Calculated properties

Ag3MnSc3S8 (R-3m, no. 166), (01-12) surface plane, terminated by S (out of AgMnScS4), with S beneath, from the bulk band edges by DFT (r2SCAN) -> ionization potential 5.79 eV
beta-AgAlO2, (100) surface plane, O-terminated, with AgAl beneath, from the bulk band edges by DFT (r2SCAN) -> ionization potential 6.08 eV
Hf3ZrO8 (I-42m), (001) surface, ending in 2 O over HfZr, from the bulk band edges by hybrid DFT (HSE06) -> ionization potential 9.00 eV
CsCu5Se3 (Pmma, no. 51), (001) surface plane, Cs-terminated, with 2 Se beneath, from the bulk band edges by hybrid DFT (HSE06) (remark: The ionisation energy lies outside the usual range, so it may be wrong) -> ionization potential 1.88 eV
CsTmCdTe3 (Cmcm, no. 63), (011) surface plane, Cd-terminated, with Te beneath, from the bulk band edges by hybrid DFT (HSE06) (remark: 4f levels left out) -> ionization potential 4.96 eV
inverse spinel NiGa2O4 (Imma, no. 74), (011) surface plane, terminated by a half-occupied layer of Ni2Ga, with O beneath, from the bulk band edges by hybrid DFT (HSE06) -> ionization potential 5.75 eV
Sr2RuO5 (Pnma, no. 62), (100) surface plane, terminated by 2 O, with Sr (out of SrRu), O, Ru (out of SrRu) and SrO beneath, from the bulk band edges by DFT (r2SCAN) -> ionization potential 4.60 eV
ordered inverse spinel MgIn2O4 (P4122, no. 91), (100) surface plane, terminated by a half-occupied layer of O, with a half-occupied layer of In, a half-occupied layer of O and MgIn3O4 beneath, from the bulk band edges by DFT (r2SCAN) -> ionization potential 7.04 eV
zircon-type YVO4, (110) surface plane, terminated by 2 O, with YV beneath, from the bulk band edges by hybrid DFT (HSE06) -> ionization potential 8.89 eV
K2Te3 (Pnma, no. 62), (201) surface plane, terminated by 2 Te, with Te beneath, from the bulk band edges by r2SCAN+rVV10 -> ionization potential 4.35 eV
Y2Se3 (Fddd), (001) surface, ending in YSe2 over Y2Se2, from the bulk band edges by r2SCAN+rVV10 -> ionization potential 5.32 eV
MgB2C2 (Cmce), (112) surface, ending in half a plane of B4C2 over C, from the bulk band edges by DFT (r2SCAN) -> ionization potential 4.32 eV
AgCd2AlTe4 (I-42m, no. 121), (101) surface plane, terminated by a half-occupied layer of Ag, with Te beneath, from the bulk band edges by hybrid DFT (HSE06) -> ionization potential 5.67 eV
CsTbP4O12 (P21, no. 4), (10-1) surface plane, terminated by a half-occupied layer of O, with 2 O, a half-occupied layer of O and TbP beneath, from the bulk band edges by hybrid DFT (HSE06) (remark: 4f levels left out) -> ionization potential 9.31 eV
Al2SnTe (I-42d, no. 122), (110) surface plane, Al2SnTe-terminated, with Al2SnTe beneath, from the bulk band edges by hybrid DFT (HSE06) -> ionization potential 5.02 eV
Cs3AsSe4 (Pnma, no. 62), (001) surface plane, Se-terminated, with 2 Cs beneath, from the bulk band edges by hybrid DFT (HSE06) -> ionization potential 4.64 eV
Ba2La2Se5 (Cmce, no. 64), (201) surface plane, La-terminated, with BaSe2 beneath, from the bulk band edges by hybrid DFT (HSE06) -> ionization potential 4.46 eV
Ga8SbAs7 (F-43m, no. 216), (110) surface plane, Ga4SbAs3-terminated, with Ga4As4 beneath, from the bulk band edges by DFT (r2SCAN) -> ionization potential 4.98 eV
CuSiO3 (Pmma, no. 51), (001) surface plane, terminated by O (out of SiO), with Si (out of SiO) and 2 O beneath, from the bulk band edges by r2SCAN+rVV10 -> ionization potential 6.88 eV
Bi3AsTe3 (P21/m), (001) surface, ending in Te over BiTe, from the bulk band edges by r2SCAN+rVV10 -> ionization potential 4.81 eV
Ba2SrWO6 (C2/m, no. 12), (11-1) surface plane, O-terminated, with 2 Ba beneath, from the bulk band edges by hybrid DFT (HSE06) -> ionization potential 4.97 eV
CoCl2·H2O (Pna21), (010) surface, ending in H over O, from the bulk band edges by hybrid DFT (HSE06) -> ionization potential 7.33 eV
rutile SnO2 (P42/mnm), (100) surface, ending in O over Sn, from the bulk band edges by DFT (r2SCAN) -> ionization potential 8.39 eV; vs experiment: SnO2 (P42/mnm): ionisation energy 7.9 eV (valence band maximum relative to vacuum)
Hg2SnSiP4 (I-4, no. 82), (001) surface plane, terminated by a half-occupied layer of P, with HgSn beneath, from the bulk band edges by DFT (r2SCAN) -> ionization potential 5.23 eV